## TaNbC2 in P-3m1
DFT (PBE) results
density of states within about 0.4 eV of the Fermi level: 0.404 states/eV per atom

## RbNaHI in P4mm, (110) surface, 12.3 Å film
AM05 results
ionization potential: 4.28 eV

## (100)-oriented Ga6TaY surface in No. 107, slab thickness = 8.0 Å
DFT (PBE) results
remark: doubtful: the cells may differ in a second way, such as a distortion that only some of them made, so their differences needn't come from the stated change
density of states within about 0.2 eV of the Fermi level: 0.428 states/eV per atom

## NaHTeO4 in No. 14
MS2 results
calculated gap between filled and empty levels: 2.769 eV

## GeBiSbSe4 in R3m, sheet, 1 layer
PW91 results
remark: doubtful
ionization potential: 5.10 eV

## ordered MnSe0.5Te0.5 in No. 99
rev-vdW-DF2 results
magnetic moment: 0.72 μB/atom

## Ge2HfSi3N8 in Pm
DFT (PBEsol) results
mean distance from Si to its 4 nearest neighbours: 1.768 Å
mean distance from Hf to its 4 nearest neighbours: 1.976 Å

## BiSb3SeTe5 in No. 160, P replacing Se (P_Se), 1 in every 4 substituted
r2SCAN+D3(BJ) results
lattice constant a: 4.238 Å
lattice constant c: 61.08 Å
mean distance from the doped site to its 3 nearest neighbours: 2.675 Å
change in volume per atom: -1.640 %

## ordered PdGe0.5Si0.5 in No. 26
DFT (PBE) results
density of states within about 0.2 eV of the Fermi level: 0.279 states/eV per atom

## BiSnSbS4 in No. 160, atomically thin sheet, 1 layer thick
rev-vdW-DF2 results
remark: doubtful
electron affinity: 5.40 eV

## (010)-oriented AlIn2N3 surface in No. 44, slab thickness = 10.2 Å
revTPSS results
calculated band gap: 0.69 eV

## BN in No. 187, atomically thin sheet, 2 layers thick
rev-vdW-DF2 results
remark: doubtful
electron affinity: 1.65 eV
measured: BN (cubic, F-43m): electron affinity = -0.3 eV

## IrTe2, (100)-oriented film, approx. thickness 10 Å, S instead of the outermost Te
DFT (PBE) results
mean distance to the nearest neighbour: 2.521 Å
height between the outermost atoms: 7.934 Å
distance from a replaced site to the nearest atom of the rest of the film: 2.368 Å

## (010)-oriented ordered GeS0.5Te0.5 surface in No. 8, slab thickness = 6.0 Å
DFT (PBEsol) results
calculated smallest direct gap: 0.989 eV

## (10-10)-oriented Hg2Na surface in No. 191, slab thickness = 4.5 Å
DFT (r2SCAN) results
work function: 3.33 eV

## ZrTi2SSe5 in No. 156, neutral Se interstitial (Se_i), 36 atoms per supercell
PBE+D3(BJ) results
largest shift of a host atom: 0.317 Å